When the aqueous conversion of [In(C2H7NO)(H2O)4]³⁺ (octahedral, singlet, ligand bound by 1 alcohol OH and 1 amine N, protonated at coordinated alcohol O) to [In(C2H8NO)(OH)(H2O)4]³⁺ (octahedral, singlet, ligand bound by 1 alcohol OH, protonated at amine N and coordinated alcohol O) (balanced by liquid water; ligand, in any protonation state: ethanolamine) is calculated with ωB97M-V/SMD//B3LYP-D4 with 12 explicit outer waters and a learned potential's vibrations (remark: not checked against measurements; unsure by about 10 kJ/mol; a structure keeps a stray imaginary mode), the standard-state Gibbs free energy change (25 °C) is 7.0 kJ/mol. When the aqueous conversion of [Bi(HO2)2(H2O)4]⁺ (roughly octahedral, singlet, ligand bound by 2 O, protonated at O ×2) to [Bi(HO2)2(H2O)5]⁺ (pentagonal bipyramidal, singlet, ligand bound by 2 O, protonated at O ×2) (balanced by liquid water; ligand, in any protonation state: peroxide) is calculated with PBE0-D3(BJ)/SMD//B3LYP-D4 with no outer waters (remark: not checked against measurements), the standard-state Gibbs free energy change (25 °C) is 13.9 kJ/mol. When the aqueous conversion of [Hg(C6H5N3)(OH)(H2O)2]⁺ (distorted seesaw, singlet, ligand bound by 1 ring N, protonated at ring N) to [Hg(C6H5N3)(OH)(H2O)]⁺ (T-shaped, singlet, ligand bound by 1 ring N, protonated at ring N) (balanced by liquid water; ligand, in any protonation state: benzotriazole) is calculated with ωB97M-V/SMD//B3LYP-D4 with no outer waters (remark: not checked against measurements), the standard-state Gibbs free energy change (25 °C) is -3.8 kJ/mol. We ran ωB97M-V/SMD//B3LYP-D4 with 12 explicit outer waters and a learned potential's vibrations on the aqueous conversion of [TeO(OH)2(H2O)2] (square pyramidal, singlet) to [Te(OH)4(H2O)] (square pyramidal, singlet) (reaction balanced with liquid water) (remark: not checked against measurements; unsure by about 10 kJ/mol) and found that its standard-state Gibbs free energy change (25 °C) is 9.0 kJ/mol.